Simulation summary

a-InGaZnO4 (low density, 5.24 g/cc), In atom (bonded to 5 O at 2.09 to 2.35 Å), defect-free, melt-quenched sample 7 | HSE06 on r2SCAN geometries (remark: such values missed their lab check, which had only other elements; a learned potential made the glass; the sign means little, as η is near 1) | QCC C_Q for In-115: -241 MHz